When a Zr-for-In substitution in chalcopyrite AgInS2 in No. 122 (with 12.5% zirconium) is calculated with DFT-LDA (remark: doubtful), the net spin moment of the cell is 0.196 μB and the largest spin moment on one atom is 0.129 μB.
We ran DFT (PBEsol) on Zr substituting for Ta in Ba4Ta2O9 in P63/m (1 in 4) and found that its net spin moment of the cell is 1 μB and its largest spin moment on one atom is 0.398 μB.
When a P-for-Ge substitution (site 4 of 5) in SnGe5 (tin germanide) in No. 186 (substituted fraction x = 1/40) is calculated with r2SCAN meta-GGA (remark: doubtful: the moment doesn't fit the electron count, so bands are partly filled on this k-mesh), the net spin moment of the cell is 0.762 μB and the largest spin moment on one atom is 0.068 μB.
When a neutral H vacancy in Cs4HF3 in Pm-3m (32-atom cell) is calculated with DFT (PBEsol), the net spin moment of the cell is 1 μB and the largest spin moment on one atom is 0.022 μB.
We ran DFT-LDA on an In-for-Sr substitution in double perovskite Sr2AlTaO6 in No. 225 (substituted fraction x = 1/8) and found that its net spin moment of the cell is 0.985 μB and its largest spin moment on one atom is 0.424 μB.
When a Pt-for-Zn substitution in wurtzite ZnS (substituted fraction x = 1/18) is calculated with r²SCAN+rVV10, the net spin moment of the cell is 2 μB and the largest spin moment on one atom is 0.899 μB.
We ran HSE06 hybrid DFT on a neutral Cu monovacancy (next to 2 Cu and 10 Ni) in Ni-Cu compound Ni8Cu3 in No. 12 (33 atoms per supercell) and found that its net spin moment of the cell is 19.97 μB and its largest spin moment on one atom is 1.029 μB.
When a Fe-for-Sn substitution in cubic BaSnO3 in No. 221 (substituted fraction x = 1/8) is calculated with r2SCAN meta-GGA, the net spin moment of the cell is 4 μB and the largest spin moment on one atom is 3.520 μB.
When a neutral Al monovacancy (next to 10 Al and 2 Cr) in Cr-Al compound CrAl7 in No. 225 (32 atoms per supercell) is calculated with DFT (PBEsol) (remark: doubtful), the net spin moment of the cell is 11.89 μB.
When a H-for-N substitution (site 1 of 5) in Hf2TiV2N5 (hafnium titanium vanadium nitride) in No. 160 (substituted fraction x = 1/20) is calculated with DFT (PBEsol) (remark: doubtful: the cells may be in different spin or electronic states, so their differences needn't come from the stated change), the net spin moment of the cell is 0.558 μB.
When neutral interstitial Ba in BaLaFeO4 (barium lanthanum iron oxide) in No. 107 (35 atoms per supercell) is calculated with HSE06 hybrid DFT, the net spin moment of the cell is 23 μB and the largest spin moment on one atom is 4.008 μB.
We ran rVV10 on a Mg-for-Al substitution (next to 4 P) in InAl3P3Sb in No. 160 (substituted fraction x = 1/12) (remark: doubtful: the moment doesn't fit the electron count, so bands are partly filled on this k-mesh) and found that its net spin moment of the cell is 0.555 μB and its largest spin moment on one atom is 0.060 μB.
We ran r²SCANh on a neutral O interstitial defect in CaInVF6 (calcium indium vanadium fluoride) in No. 149 (27 atoms per supercell) and found that its net spin moment of the cell is 4 μB.
When a neutral Ta monovacancy in TaOCl2Br in No. 12 (30 atoms per supercell) is calculated with DFT-LDA (remark: doubtful: the moment doesn't fit the electron count, so bands are partly filled on this k-mesh), the net spin moment of the cell is 0.840 μB and the largest spin moment on one atom is 0.139 μB.
When a Br-for-O substitution (site 2 of 5) in Li4MoO5 (lithium molybdenum oxide) in No. 2 (substituted fraction x = 1/20) is calculated with DFT (PBEsol), the net spin moment of the cell is 1 μB.
We ran DFT (PBEsol) on a Fe-for-Co substitution (13-fold site) in Ti-Co compound Ti3Co2 in No. 123 (substituted fraction x = 1/16) (remark: doubtful) and found that its net spin moment of the cell is 8.478 μB.
We ran r2SCAN meta-GGA on a Mo-for-vanadium substitution in ScAgV2O7 (scandium silver vanadium oxide) in No. 5 (substituted fraction x = 1/6) and found that its net spin moment of the cell is 1 μB and its largest spin moment on one atom is 0.398 μB.
We ran PBEsol+U on a neutral Zn-on-Sc antisite (4-fold site) in Sc2ZnO4 in R3m (28-atom cell) and found that its net spin moment of the cell is 0.996 μB and its largest spin moment on one atom is 0.116 μB.
When V substituting for W in RbInW2O8 in P-3m1 (1 in 6) is calculated with r2SCAN meta-GGA, the net spin moment of the cell is 1 μB and the largest spin moment on one atom is 0.474 μB.
We ran HSE06 hybrid DFT on a Zr-for-Cu substitution in stannite-type Cu2ZnSnSe4 (substituted fraction x = 1/10) (remark: doubtful) and found that its net spin moment of the cell is 0.250 μB and its largest spin moment on one atom is 0.038 μB.
When a Cl-for-O substitution (next to 3 Lu) in La2LuScO6 (lanthanum lutetium scandium oxide) in No. 187 (substituted fraction x = 1/24) is calculated with DD-r²SCANH, the net spin moment of the cell is 1 μB and the largest spin moment on one atom is 0.057 μB.
When a neutral Cl monovacancy in Cs2TlTiCl6 (cesium thallium titanium chloride) in No. 148 (30 atoms per supercell) is calculated with r2SCAN meta-GGA, the net spin moment of the cell is 4 μB and the largest spin moment on one atom is 1.256 μB.
We ran DFT (PBEsol) on an As-for-O substitution (site 1 of 4) in Ba2MgO3 (barium magnesium oxide) in No. 15 (substituted fraction x = 1/12) (remark: doubtful) and found that its net spin moment of the cell is 0.500 μB and its largest spin moment on one atom is 0.195 μB.
When an Y-for-Sr substitution (15-fold site) in Sr2GeO4 in No. 40 (substituted fraction x = 1/8) is calculated with DFT (PBEsol), the net spin moment of the cell is 1 μB and the largest spin moment on one atom is 0.179 μB.